DFT results

Formula & Space group & System & Method & Remark & Calculated largest spacing between adjacent energy levels near the Fermi level [eV] & Calculated energy of the lowest unoccupied state relative to the highest occupied state [eV] & Cell spin magnetic moment [μ_B] & Maximum site-projected spin moment [μ_B] & experiment \\
\hline
orthorhombic V$_2$O$_5$ & No. 59 & Mg$_{V}$, doped with 12.5% magnesium & HSE06 & doubtful: the cell's symmetry or starting geometry may have kept it from a lower structure & 1.135 & 0.699 & 1 & 1.272 & undoped V2O5 (orthorhombic, Pmmn): band gap = 2.24 eV (semiconducting state, below transition temperature) \\